Calculated properties

When the Pt₂Te₃(0001)/TiTc(110) interface is calculated with r2SCAN+rVV10, the work of separation (WoS) is 2.02 J/m2, the shortest interatomic distance across the interface is 2.58 Å and the work function of Pt₂Te₃ minus that of TiTc is -0.01 eV.
When the TiW(100) [bcc (100)]/ScAlN₂(010) [wurtzite (10-10)] interface is calculated with r2SCAN+rVV10 (remark: this method failed a lab check: work of separation), the work of separation (WoS) is 2.65 J/m2.
When the PtCoO₂(0001)/Ba₂TiO₄(001) interface is calculated with r2SCAN+rVV10 (remark: this method failed a lab check: work of separation), the work of separation (WoS) is 1.45 J/m2.
When the Bi₂Al₄O₉(001)/As₂Te₃(001) interface is calculated with r2SCAN+rVV10, the work of separation (WoS) is 0.30 J/m2, the shortest interatomic distance across the interface is 1.73 Å and the interface dipole potential is -1.29 eV.
We ran r2SCAN+rVV10 on R-3c AlF3(10-14) on P21/c As2S3(010) and found that its work of separation (WoS) is 0.21 J/m2, its shortest interatomic distance across the interface is 2.98 Å and its interface dipole potential is 0.36 eV.
We ran r2SCAN+rVV10 on R-3 MgTiO3(0001) on Fm-3m SnTe(111) and found that its work of separation (WoS) is 0.49 J/m2, its shortest interatomic distance across the interface is 2.45 Å and its interface dipole potential is -0.87 eV.
We ran r2SCAN+rVV10 on F-43m SiC(110) on R3m GeTe(11-20) and found that its work of separation (WoS) is 2.14 J/m2, its shortest interatomic distance across the interface is 2.02 Å and its interface dipole potential is 0.67 eV.
When the BiTaO₄(110)/BAs(110) interface is calculated with r2SCAN+rVV10, the work of separation (WoS) is 1.92 J/m2, the shortest interatomic distance across the interface is 1.41 Å and the interface dipole potential is -1.09 eV.
We ran r2SCAN+rVV10 on the Ni₃P(110)/IrSi(101) interface and found that its work of separation (WoS) is 3.06 J/m2, its shortest interatomic distance across the interface is 2.19 Å and its work function of Ni₃P minus that of IrSi is -0.35 eV.
When the TaTe₂(20-1)/LaRh(001) interface is calculated with r2SCAN+rVV10, the work of separation (WoS) is 1.51 J/m2, the shortest interatomic distance across the interface is 2.61 Å and the work function of TaTe₂ minus that of LaRh is 1.79 eV.
When R3m Sb2TeSe2(0001) on F-43m GaAs(111)B is calculated with r2SCAN+rVV10, the work of separation (WoS) is 0.34 J/m2 and the shortest interatomic distance across the interface is 2.67 Å.
We ran r2SCAN+rVV10 on the Gd₂Sn₂O₇(110)/tetragonal ZrO₂(100) interface and found that its work of separation (WoS) is 1.75 J/m2, its shortest interatomic distance across the interface is 2.01 Å and its interface dipole potential is -0.25 eV.
We ran r2SCAN+rVV10 on P4/mmm MnAl(001) on F-43m AlAs(100) (remark: this method failed a lab check: work of separation) and found that its work of separation (WoS) is 2.39 J/m2.
We ran r2SCAN+rVV10 on the rhombohedral BaTiO₃(11-20)/Dy₂O₂Te(103) interface and found that its work of separation (WoS) is 1.42 J/m2, its shortest interatomic distance across the interface is 2.10 Å and its interface dipole potential is -0.29 eV.
When I4/mmm TiAl3(112) on P-421c Pd4Se(001) is calculated with r2SCAN+rVV10, the work of separation (WoS) is 4.39 J/m2, the shortest interatomic distance across the interface is 2.40 Å and the work function of TiAl₃ minus that of Pd₄Se is -0.60 eV.
We ran r2SCAN+rVV10 on the CdAs₂O₆(10-10)/SrF₂(111) interface and found that its work of separation (WoS) is 0.67 J/m2, its shortest interatomic distance across the interface is 1.97 Å and its interface dipole potential is 1.18 eV.